First-principles data

beta-Si3N4 (space group P63/m), Ti on Si's site next to a vacancy of N, charge 0, spin 1/2, on the N site with 3 Si at a mean 1.73 Å, about Cs symmetry, nucleus: N with 3 Si at 1.76 to 1.77 Å and 1 Ti at 2.75 Å, 2.75 Å from the atom with the most spin | HSE06 | principal component of A(¹⁴N) with the smallest absolute value: 18.0 MHz | intermediate-magnitude principal value of the ¹⁴N hyperfine tensor: 18.1 MHz | largest-magnitude principal value of the ¹⁴N hyperfine tensor: 24.7 MHz | core polarisation term of the ¹⁴N isotropic HFCC: -1.68 MHz